Calculated properties

Compound	Space group	Case	Theory	Remark	log10 of the vacancy concentration per host atom required to trap 50% of the F at 100 °C	log10 of the vacancy concentration per host atom required to trap 50% of the F at 400 °C	log10 of the vacancy concentration per host atom required to trap 50% of the F at 800 °C
tantalum(III) nitride	P-6m2, #187	F bound to the Ta vacancy	RPBE on rescaled r2SCAN geometries	not checked against measurements	-47.2	-26.6	-17.0
TiSi2	Cmcm	F trapped at a vacancy of Ti	RPBE on rescaled r2SCAN geometries	not checked against measurements	-24.8	-14.0	-9.0
PtAl2	Fm-3m	F trapped at a vacancy of Al	r2SCAN	not checked against measurements; a lower, broken-up form of the interstitial isn't counted	-13.5	-7.7	-4.9
tantalum heminitride	P-31m, #162	F bound to the Ta vacancy	PBEsol on rescaled r2SCAN geometries	not checked against measurements	-36.3	-20.4	-13.0
RuAl	Pm-3m	F trapped at a vacancy of Ru	r2SCAN	not checked against measurements	-41.5	-23.4	-15.0
iridium(IV) oxide	P4_2/mnm, #136	F bound to the Ir vacancy	RPBE on rescaled r2SCAN geometries	not checked against measurements	-17.2	-9.7	-6.3